DFT results

Formula, Method, Remark, Result
Pd(001) on top of corundum-type Al₂O₃(01−12), r2SCAN+rVV10 with HSE06 band edges, -, φ_Bn 4.62 eV
LaPt2 on AlP(110), r2SCAN with HSE06 band edges, this method failed its lab check, φ_Bn 0.65 eV; φ_Bp 1.61 eV
Co(0001) on top of ScN(001), r2SCAN+rVV10 with HSE06 band edges, -, φ_Bn -0.14 eV
PtTe(0001) on monoclinic HfO₂(10-1), r2SCAN+rVV10 with HSE06 band edges, this method failed a lab check: a barrier's change between two metals on one substrate, φ_Bn 3.22 eV; φ_Bp 2.45 eV